Simulation summary

gaseous Rh(N2)⁻, singlet, anion of: (dinitrogen)rhodium by ωB97X-D3(BJ) => Rh partial atomic charge (Hirshfeld) -0.65 e, Hirshfeld charge on the dinitrogen ligand -0.35 e